DFT results

Formula	Space group	Case	Functional	Remark	Highest-frequency Γ mode without LO–TO splitting [cm-1]
MgCN2	R-3m, rhombohedral	uniaxial strain ε = +2% along [0001]	GGA-PBEsol	without LO-TO splitting	2127
orthorhombic CsPbBr3	Pnma	-	HISS	without LO-TO splitting	151
D03 Cu3Al	-	uniaxial strain ε = -1.5% along [111]	BLYP	without LO-TO splitting	287
Sr2CdIn3	Cm	-	GGA-PBEsol	without LO-TO splitting	147
Mg3Sc3Rh2	P-62m, hexagonal	-	HSE	without LO-TO splitting	291
Sc2SbSe	P-6m2	-	LDA	without LO-TO splitting	277
Mn2CoGe	F-43m, cubic	uniaxial strain ε = -0.75% along [001]	CHGNet 0.3.0 (machine-learned potential)	without LO-TO splitting	158
monoclinic WO3	P21/c	-	r²SCAN	doubtful: the cells may differ in a second way, such as a distortion that only some of them made, so their differences needn't come from the stated change; without LO-TO splitting	1077
CoNi3	R-3m	+2.4% biaxial strain in the (0001) plane, other dimensions held	r²SCAN	without LO-TO splitting	282
SnGe4Se4Te	R3m, rhombohedral	under biaxial strain of -1.5% in the (0001) plane	SevenNet-l3i5 (machine-learned potential)	without LO-TO splitting	204
Rb2SeBr4	I4/mmm, tetragonal	(110) in-plane biaxial strain of +2%, no out-of-plane cell relaxation	r²SCAN	without LO-TO splitting	166
Mg2Pd2Al	Immm, orthorhombic	-	GGA-PBEsol	without LO-TO splitting	375